First-principles data

Q: What does r2SCAN give for the (001) face of Al1 Ga1 Mg1 [I41/amd]?
A: The E_surf is 0.53 J m-2.